According to r²SCAN, the (010) surface of Y3Rh in Pnma has an adsorption energy of the undissociated H₂ molecule with the r²SCAN meta-GGA of -0.16 eV.
At the r²SCAN+rVV10 level, InNb₃O₉ in P2₁, no. 4 shows an E_f of -2.71 eV atom⁻¹.
At the HSE06 level, CoAs₂O₆ in P-31m, no. 162 shows a calculated smallest direct gap of 4.29 eV, a mass per unit volume of 5.68 g cm⁻³ and a formation energy ΔEcp relative to the most competing phases of -47 meV per atom.
According to r²SCAN, AcHg₂Sn in Fm-3m, no. 225 has an E_f of -0.49 eV atom⁻¹.